First-principles data

Formula	Symmetry	Method	Result
Ti2TaGe6	C222	DFT (r2SCAN)	energy of formation -0.34 eV/atom
Cr6FeRh5	Immm	DFT (r2SCAN)	resistivity times mean free path along worst axis 15.5 ×10⁻¹⁶ Ω m²
Rb$_{3}$ZnCl$_{5}$	#140	r²SCAN+rVV10	energy above hull 0.0 meV/atom; cohesive energy 3.26 eV/atom; density 3.15 g/cm³
CoRh4Al5	P4/mmm	DFT (r2SCAN)	colour CIELAB (L*) 73; colour CIELAB (a*) 2; colour CIELAB (b*) 4; colour CIELAB (C*) 5
MgPtAu4	C2/c	DFT (r2SCAN)	unscreened plasma energy of free electrons 6.23 eV; least unscreened plasma energy over polarisations 5.88 eV; plasmonic quality −ε1/ε2 at 633 nm 0.59; sunlight absorbed by an opaque piece 32 %; daylight through a 10 nm film 34 %; width of hyperbolic range 0.00 eV
Tb2MgGe2	P4/mbm	DFT (r2SCAN)	absorption of a small sphere in water (400 to 700 nm) 11 μm²/μm³; absorption of a small sphere in water (700 to 1350 nm) 4.8 μm²/μm³
MgRuZn$_{6}$	#12	DFT (r2SCAN)	states at the Fermi level 0.27 per eV per atom
CsLi3Cl4	Cmcm	DFT (r2SCAN)	electron mass (along a) 0.48 m_e; electron mass (along c) 0.51 m_e; electron mass (along b) 0.63 m_e
RbNaGa$_{2}$Cl$_{8}$	#148	r²SCAN+rVV10	nearest neighbours (Ga–Cl) 2.18 Å; nearest neighbours (Na–Cl) 2.79 Å; nearest neighbours (Rb–Cl) 3.54 Å
BaAu$_{3}$Si$_{2}$	#12	DFT (r2SCAN)	states at the Fermi level per eV per atom of its element (Ba 5d) 0.46; states at the Fermi level per eV per atom of its element (Au 5d) 0.041; states at the Fermi level per eV per atom of its element (Si 3p) 0.18
YPuS3	Pnma	r²SCAN shifted to the HSE06 gap	refractive index at 589 nm (along a) 2.31; refractive index at 589 nm (along b) 2.68; refractive index at 589 nm (along c) 2.80
PdTcF$_{6}$	#148	r²SCAN shifted to the HSE06 gap	onset of direct absorption at 1 per μm 3.42 eV; calculated onset above band gap 0.04 eV; onset of direct absorption at 10 per μm 3.56 eV; direct absorption at 589 nm 0.00 per μm; efficiency of an ideal solar cell 0.5 μm thick by direct absorption 1.6 %
Ni(C$_{2}$H$_{8}$N$_{2}$)(C$_{2}$O$_{4}$)	#12	r²SCAN+rVV10	mean Bader charge (N) -1.12 e; mean Bader charge (H) 0.23 e; mean Bader charge (Ni) 1.28 e; mean Bader charge (C) 1.03 e; mean Bader charge (O) -1.24 e
Cu$_{2}$ZnO$_{4}$	#141	r²SCAN with spin–orbit coupling	valence spin splitting 0.00 meV; valence spin splitting coefficient α 0.00 eV Å; conduction spin splitting 0.00 meV; conduction spin splitting coefficient α 0.00 eV Å
ZrH$_{2}$Se	#160	DFT (r2SCAN)	nearest neighbours (Zr–H) 2.05 Å; nearest neighbours (H–H) 2.08 Å; nearest neighbours (H–Se) 2.57 Å
hafnium trisulfide	#11	r²SCAN+rVV10	hole density of states mass 2.1 m_e; effective density of valence states at 300 K 7.8e+19 per cm³; distance to the next valence band 0.01 eV
La$_{3}$BiS$_{6}$	#36	r²SCAN+rVV10	density 4.98 g/cm³
Y$_{6}$C$_{2}$OSe$_{3}$	#12	DFT (r2SCAN)	absorption of a small sphere in water (400 to 700 nm) 13 μm²/μm³; absorption of a small sphere in water (700 to 1350 nm) 15 μm²/μm³
CsCuHfS$_{3}$	#63	DFT (r2SCAN)	band centre from the valence band top (filled shells, S 3p) -3.43 eV
Sn4AsSe3	I4/mmm	r²SCAN+rVV10	states at the Fermi level 0.34 per eV per atom
GeNb$_{2}$O$_{6}$	#15	DFT (r2SCAN)	electron density of states mass 4.4 m_e; effective density of conduction states at 300 K 2.3e+20 per cm³; distance to the next conduction band 0.09 eV; hole mass 1.7 m_e; hole density of states mass 3.8 m_e; effective density of valence states at 300 K 1.8e+20 per cm³
Bi$_{2}$Mg$_{4}$O$_{9}$	#165	r²SCAN shifted to the HSE06 gap	onset of direct absorption at 1 per μm 2.89 eV; calculated onset above band gap 0.04 eV; onset of direct absorption at 10 per μm 3.38 eV; direct absorption at 589 nm 0.00 per μm; efficiency of an ideal solar cell 0.5 μm thick by direct absorption 5.9 %
ZnAlPS	R3m	DFT (r2SCAN)	distance to the next valence band 0.00 eV
Zr$_{6}$SiTe$_{2}$	#189	DFT (r2SCAN)	magnetisation 0.067 T; spin polarisation at Fermi level 26 %